DFT results

r2SCAN gives YLa2Sb3O8I2 in #107 an effective mass of electrons of 1.08 mₑ.
r2SCAN+D3(BJ) gives ordered ScSbS1.5Te1.5 in #6 (remark: doubtful: the gap is so narrow that the bands may be inverted) an effective mass of electrons of 0.49 mₑ.
rev-vdW-DF2 predicts that ordered Hf0.75Zr0.25S2 in #166 has a cell volume per atom of 22.7 A^3/atom.
HSE06 predicts that the (110) surface of MoIr in P4/mmm (5.8 Å film) has a workfunction of 4.67 eV.